Computed values

| Formula | Symmetry | Functional | Remark | Mixing enthalpy with respect to P4̄m2 RuPd₂NiGe₂ and P4̄m2 RuPd₂PtGe₂ [meV/atom] |
|---|---|---|---|---|
| Ru₂Pd₄NiPtGe₄ | I4̄2m | DFT (r2SCAN) | doubtful: the cell and its end members may not have kept one structure | 8.414 |